1. trigonal RbAg₃Se₂ (P3̄m1): r2SCAN meta-GGA energy of formation -0.50 eV per atom
2. orthorhombic Rh₄PtGa₁₂ (Amm2): r2SCAN meta-GGA energy of formation -0.48 eV per atom
3. orthorhombic Zr₂TaNbB₄ (Pmm2): r2SCAN meta-GGA energy of formation -0.78 eV per atom
4. CaYbTe2 (Pnma): GGA-PBE energy of formation -1.57 eV per atom